amorphous oxide of Ga and Zn in the atomic ratio 1:2, Zn atom (bonded to 4 O; 3.39 Å from the defect) at an O vacancy (charge 0; the missing O was bonded to 2 Ga and 1 Zn; nearest metals Ga at 1.6 Å, Ga at 1.6 Å, Zn at 2.9 Å, Zn at 3.4 Å and Zn at 3.4 Å) by HSE06 on r2SCAN geometries (remark: such values missed their lab check; a learned potential made the glass; includes a lasting rearrangement of the glass) → QCC C_Q for Zn-67 17.5 MHz
amorphous oxide of Ga and Zn in the atomic ratio 2:1, Zn atom (bonded to 5 O at 1.99 to 2.16 Å), sample 1, generated by quenching, no defect introduced by r2SCAN with semicore states (remark: such values missed their lab check; a learned potential made the glass) → QCC C_Q for Zn-67 17.9 MHz
amorphous In-Ga-Zn-O (In:Ga:Zn = 5:1:6), Zn atom (bonded to 4 O; 2.85 Å from the defect) at an O vacancy holding one H (charge +1; as H on metal; the missing O was bonded to 1 In, 1 Ga and 1 Zn; nearest metals Ga at 1.8 Å, In at 2.0 Å, Zn at 2.8 Å, In at 3.4 Å and Zn at 3.7 Å) by HSE06 on r2SCAN geometries (remark: such values missed their lab check; a learned potential made the glass) → QCC C_Q for Zn-67 26.1 MHz
amorphous In-Ga-Zn-O (In:Ga:Zn = 4:2:3), Zn atom (bonded to 4 O; 2.45 Å from the defect) at interstitial H (charge +1; as a hydroxyl; nearest metals Zn at 2.4 Å, In at 2.5 Å, Zn at 2.6 Å, In at 2.7 Å and Ga at 3.0 Å) by HSE06 on r2SCAN geometries (remark: such values missed their lab check; a learned potential made the glass) → QCC C_Q for Zn-67 44.4 MHz